Calculated properties

With HISS, we obtain for Ti3Se5 (P-1, no. 2) a density of states within about 0.4 eV of the Fermi level of 0.380 states/eV per atom.

With r2SCAN+SOC, we obtain for AlCuRu4Mo2 (R-3m, no. 166) a density of states within about 0.4 eV of the Fermi level of 0.358 states/eV per atom.

Calculations on cadmium incorporated on the indium sublattice (Cd(In)) (site 1 of 2) in InAg2 (P-62m, no. 189) (11.1% Cd) with HSE03 (remark: doubtful: the k-mesh, or the interpolation on it, may be too coarse) yield a density of states within about 0.4 eV of the Fermi level of 0.234 states/eV per atom.

Calculations on Au2Ti (I4/mmm, no. 139) with N12 yield a density of states within about 0.4 eV of the Fermi level of 0.832 states/eV per atom and a largest spin moment on one atom of 0.000 μB.

Calculations on IrPtSi (F-43m) with DFT (r2SCAN) yield a density of states within about 0.4 eV of the Fermi level of 0.276 states/eV per atom.

With DFT (r2SCAN), we obtain for bismuth incorporated on the iron sublattice (Bi(Fe)) in L10 FeNi (1 in 16) a density of states within about 0.4 eV of the Fermi level of 0.614 states/eV per atom, a spin polarisation near the Fermi level of -53.83 %, a net spin moment of the cell of 53.87 μB and a largest spin moment on one atom of 3.089 μB.

With DFT-PBEsol, we obtain for aluminum incorporated on the zinc sublattice (Al(Zn)) in GaZnRu2Sc4 (R-3m, no. 166) (1 in 4) a density of states within about 0.4 eV of the Fermi level of 0.550 states/eV per atom.

With DFT (r2SCAN), we obtain for lanthanum incorporated on the titanium sublattice (La(Ti)) in hexagonal titanium diboride (1 in 8) a density of states within about 0.4 eV of the Fermi level of 0.165 states/eV per atom.